Simulation summary

At the r2SCAN meta-GGA level, a Cu substitutional on Si in Mn5Si3-type Zr₅Si₃ (1 in 12) shows a density of states within about 0.4 eV of the Fermi level of 0.547 states/eV per atom.

At the r2SCAN meta-GGA level, a neutral Se-site vacancy (site 5 of 5) in a sheet of Pt₂VSSe₅ (27-atom cell) shows a net spin moment of the cell of 3 μB and a largest spin moment on one atom of 1.238 μB.

At the DFT (PBEsol) level, Hg2Zn3SeS3Te (space group Pm) shows an energy of mixing from Hg2Zn3Se4Te and Hg2Zn3S4Te in the R3m structure of -1.411 meV/atom.

According to r2SCAN meta-GGA, a Nb substitutional on W in D019 Co₃W (1 in 6) has a lattice constant a of 5.069 Å, a lattice constant c of 4.094 Å, a mean distance from the doped site to its 12 nearest neighbours of 2.558 Å and a change in volume per atom of 0.206 %.